Calculated properties

| Formula | Functional | Result |
|---|---|---|
| Sn in +4% strained Si(001) in the presence of Bi (Δμ = −0.2 eV) | LDA | surface-clearing potential -0.895 eV; mean surface stress ⟨f⟩ -0.187 N/m; distance in μ from phase coexistence 0.57 eV |
| Sn in Ge(001) at −2.6% strain under Cl at Δμ = −0.2 eV | r2SCAN meta-GGA | surface-clearing potential -0.809 eV; mean surface stress ⟨f⟩ 0.110 N/m; distance in μ from phase coexistence 0.57 eV; segregation energy ΔE_seg -0.338 eV |